Computed values

At the TASK level, an O vacancy near the interface between monoclinic HfO₂(001) and amorphous SiO₂, HfO₂ on top (5.9 Å into the monoclinic HfO2 from interface 1, at a site bonded to 3 Hf) (remark: one site in one model; the same calculation in HSE06 missed its lab check) shows a trap energy above the monoclinic HfO₂ valence band, +2/+1 transition of 3.26 eV, a trap energy above the monoclinic HfO₂ valence band, +1/0 transition of 3.75 eV, a trap energy above the monoclinic HfO₂ valence band, 0/-1 transition of 5.12 eV and a trap energy above the monoclinic HfO₂ valence band, -1/-2 transition of 5.19 eV.